Computed values

Compound & Space group & Functional & Remark & Result \\
\hline
SrO4 & C2/c & DFT-r2SCAN & doubtful: the average over energy may be far from the value at the Fermi level itself, and can even change the other way & density of states within about 0.2 eV of the Fermi level 1.024 states/eV per atom \\
cubic CrFeSr$_2$Se$_6$ & #225 & DFT-PBEsol & - & volume 22.9 Å³ per atom \\